Computed values

At the r2SCAN+D3(BJ) level, monoclinic Ga4Al2SeS5 [Cm, monoclinic] (remark: doubtful) shows a mean electron mass of 0.49 electron masses.